Calculated properties

We ran r²SCAN+rVV10 on acetone adsorbed on Ru(0001), with a full layer of H in fcc hollows (coverage 0.99 per nm², reacted: C3H7O (with H from the surface, on Ru)) (remark: not checked against measurements; other products may be lower) and found that its ΔE$_{ads}$, reactive, from the gas phase (exothermic < 0) is -0.99 eV.

We ran ωB97M-V//r²SCAN+rVV10 on SiMeCl3 adsorbed on bare anatase TiO2(101) (coverage 0.86 per nm², reacted: split into SiCH3Cl2 (on O and Ti) and Cl (on Ti), 1 Si-Cl bond opened) (remark: not checked against measurements; other products may be lower) and found that its ΔE$_{ads}$, reactive, from the gas phase (exothermic < 0) is -1.81 eV.

We ran ωB97M-V//r²SCAN+rVV10 on RuO$_4$ on Cl-terminated Si$_{0.5}$Ge$_{0.5}$(100)-(2×1), with one Cl per dimer atom (coverage 0.82 per nm², reacted: split into RuO2 (on Ge and Si), O (on Ge and Si) and O (on Si), 2 Ru-O bonds opened) (remark: not checked against measurements; one random arrangement of the alloy; other products may be lower) and found that its ΔE$_{ads}$, reactive, from the gas phase (exothermic < 0) is -8.43 eV.

When SiMe3(OH) adsorbed on hydroxylated monoclinic ZrO2(-111), with 4.5 bridging OH per nm² (coverage 0.75 per nm², reacted: split into SiC3H9O (on Zr) and H (on O), 1 O-H bond opened) is calculated with r²SCAN+rVV10 (remark: not checked against measurements; other products may be lower), the ΔE$_{ads}$, reactive, from the gas phase (exothermic < 0) is -1.70 eV.

When SO$_2$Cl$_2$(ads) on clean Cu(111) (coverage 1.14 per nm², reacted: split into SO2 (on Cu) and 2 × Cl (on Cu), 2 S-Cl bonds opened) is calculated with rev-vdW-DF2 (remark: the same calculation in r2SCAN+rVV10 missed its lab check), the ΔE$_{ads}$, reactive, from the gas phase (exothermic < 0) is -3.90 eV.

We ran vdW-DF2 on ZnEt2 adsorbed on bare CoSi2(111), ending in a Si-Co-Si trilayer (coverage 0.91 per nm², reacted: split into ZnC2H5 (on Co and Si) and C2H5 (on Si), 1 Zn-C bond opened) (remark: not checked against measurements) and found that its ΔE$_{ads}$, reactive, from the gas phase (exothermic < 0) is -1.78 eV.

We ran vdW-DF2 on GaEt3 adsorbed on Mo(110), with half a layer of O in threefold hollows (2×1) (coverage 0.89 per nm², reacted: split into GaC4H10 (on O) and C2H5 (on Mo), 1 Ga-C bond opened) (remark: not checked against measurements; other products may be lower) and found that its ΔE$_{ads}$, reactive, from the gas phase (exothermic < 0) is -1.22 eV.

We ran HSE06-D3//r²SCAN+rVV10 on C$_2$H$_4$ on Si(110) whose top Si atoms each carry one H (coverage 0.80 per nm², reacted: C2H5 (with H from the surface, on Si)) (remark: not checked against measurements; other products may be lower) and found that its ΔE$_{ads}$, reactive, from the gas phase (exothermic < 0) is -1.69 eV.

When Hf(MeCp)2Me(OMe) adsorbed on bare RuO2(110) (coverage 0.85 per nm², reacted: its Hf on 1 O, rearranged, and in the adsorbate 4 Hf-C bonds opened and 1 C-C bond formed) is calculated with rev-vdW-DF2 (remark: the same calculation in r2SCAN+rVV10 missed its lab check; other products may be lower), the ΔE$_{ads}$, reactive, from the gas phase (exothermic < 0) is -3.06 eV.

We ran HSE06-D3//r²SCAN+rVV10 on GaMe3 adsorbed on Ge(100)-(2×1), with one Cl on each dimer atom (coverage 0.78 per nm², reacted: split into GaC2H6Cl (with Cl from the surface, unbound) and CH3 (on Ge), 1 Ga-C bond opened) (remark: not checked against measurements; other products may be lower) and found that its ΔE$_{ads}$, reactive, from the gas phase (exothermic < 0) is -1.54 eV.

We ran RPBE-D3//r²SCAN+rVV10 on HBr/hydroxylated m-HfO$_2$($\bar{1}$11), OH density 2.3 nm⁻² terminal and 2.3 nm⁻² bridging (coverage 0.76 per nm², reacted: split into Br (on Hf) and H (on O), 1 Br-H bond opened) (remark: not checked against measurements; other products may be lower) and found that its ΔE$_{ads}$, reactive, from the gas phase (exothermic < 0) is -1.63 eV.

When acetic acid adsorbed on amorphous SiO2 with 2.1 OSiMe3 and 2.1 OH per nm² (coverage 0.69 per nm², reacted: C3H7O2 (with CH3 from the surface, on Si)) is calculated with rev-vdW-DF2//r²SCAN+rVV10 (remark: not checked against measurements; one small patch, and a learned potential made the glass; the surface is metastable, as it has a lower form; other products may be lower), the ΔE$_{ads}$, reactive, from the gas phase (exothermic < 0) is -1.10 eV.

When GaMe3 adsorbed on bare C54-TiSi2(001) (coverage 0.64 per nm², reacted: split into GaC2H6 (on Si and Ti) and CH3 (on Si and Ti), 1 Ga-C bond opened) is calculated with rev-vdW-DF2 (remark: not checked against measurements; the thin slab distorts; the surface is metastable, as it has a lower form; other products may be lower), the ΔE$_{ads}$, reactive, from the gas phase (exothermic < 0) is -2.08 eV.

We ran r²SCAN+rVV10 on Si$_2$Cl$_6$ on hydroxylated wz-ZnO(10$\bar{1}$0) (3.0 terminal OH, 3.0 bridging OH, 3.0 H$_2$O per nm²) (coverage 0.75 per nm², reacted: split into Si2Cl5 (on O) and Cl (unbound), 1 Si-Cl bond opened) (remark: not checked against measurements; other products may be lower) and found that its ΔE$_{ads}$, reactive, from the gas phase (exothermic < 0) is -2.06 eV.

When AlMe3 adsorbed on bare Ni(111) (coverage 1.20 per nm², reacted: split into AlCH3 (on Ni) and 2 × CH3 (on Ni), 2 Al-C bonds opened) is calculated with vdW-DF2 (remark: the same calculation in r2SCAN+rVV10 missed its lab check; counts from the monomer, though the vapour can be largely dimers; other products may be lower), the ΔE$_{ads}$, reactive, from the gas phase (exothermic < 0) is -0.71 eV.

We ran rev-vdW-DF2 on SiCl4 adsorbed on bare WC(0001), ending in W (coverage 1.14 per nm², reacted: split into SiCl2 (on W) and 2 × Cl (on W), 2 Si-Cl bonds opened) (remark: the same calculation in r2SCAN+rVV10 missed its lab check; other products may be lower) and found that its ΔE$_{ads}$, reactive, from the gas phase (exothermic < 0) is -4.29 eV.

When BuSH adsorbed on bare Rh(111) (coverage 1.01 per nm², reacted: split into C4H9S (on Rh) and H (on Rh), 1 S-H bond opened) is calculated with rev-vdW-DF2 (remark: the same calculation in r2SCAN+rVV10 missed its lab check; other products may be lower), the ΔE$_{ads}$, reactive, from the gas phase (exothermic < 0) is -2.78 eV.

When PH3 adsorbed on fluorinated rutile SnO2(110), with 4.7 terminal F and 4.7 bridging F per nm² (coverage 0.78 per nm², reacted: PH3F (with F from the surface, on F)) is calculated with r²SCAN+rVV10 (remark: not checked against measurements; electrons probably enter the slab's conduction band, so it's sensitive to the cell and method; depends on the slab's thickness; other products may be lower), the ΔE$_{ads}$, reactive, from the gas phase (exothermic < 0) is -0.48 eV.

When AlHMe2 adsorbed on bare NiSi(010), in the setting Pnma, whose b is the shortest axis (coverage 0.89 per nm², reacted: split into AlCH4 (on Ni and Si) and CH3 (on Si), 1 Al-C bond opened) is calculated with rev-vdW-DF2 (remark: not checked against measurements; the thin slab distorts; counts from the monomer, though the vapour can be largely dimers; the surface is metastable, as it has a lower form; other products may be lower), the ΔE$_{ads}$, reactive, from the gas phase (exothermic < 0) is -2.80 eV.

We ran HSE06-D3//r²SCAN+rVV10 on SiH(NMe2)3 adsorbed on bare bixbyite Y2O3(111) (coverage 0.52 per nm², reacted: split into SiC6H18N3 (on O and Y) and H (on Y), 1 Si-H bond opened) (remark: not checked against measurements; other products may be lower) and found that its ΔE$_{ads}$, reactive, from the gas phase (exothermic < 0) is -2.78 eV.

When MoCl5 adsorbed on bare α-Al2O3(0001) (coverage 0.73 per nm², reacted: split into MoCl4 (on Al and O) and Cl (on Al), 1 Mo-Cl bond opened) is calculated with ωB97M-V//r²SCAN+rVV10 (remark: not checked against measurements; other products may be lower), the ΔE$_{ads}$, reactive, from the gas phase (exothermic < 0) is -3.15 eV.

When CO on GaN(0001), top Ga atoms three-quarters OH-terminated and one-quarter H$_2$O-terminated (coverage 0.95 per nm², reacted: CHO2 (with OH from the surface, on Ga)) is calculated with r²SCAN+rVV10 (remark: not checked against measurements; the slab has an unscreened polarization field; the surface is metastable, as it has a lower form; other products may be lower), the ΔE$_{ads}$, reactive, from the gas phase (exothermic < 0) is -1.07 eV.

When In(NMe2)3 adsorbed on hydroxylated bixbyite In2O3(111), with 3.4 bridging OH per nm² (coverage 0.56 per nm², reacted: InC6H19N3 (with H from the surface, on In and O)) is calculated with HSE06-D3//r²SCAN+rVV10 (remark: not checked against measurements; counts from the monomer, though the vapour can be largely dimers; other products may be lower), the ΔE$_{ads}$, reactive, from the gas phase (exothermic < 0) is -3.24 eV.

When Co(CO)3(NO) adsorbed on bare Ir(111) (coverage 0.98 per nm², reacted: split into CoC2NO3 (on Ir) and CO (on Ir), 1 Co-C bond opened) is calculated with vdW-DF2 (remark: the same calculation in r2SCAN+rVV10 missed its lab check; other products may be lower), the ΔE$_{ads}$, reactive, from the gas phase (exothermic < 0) is -2.40 eV.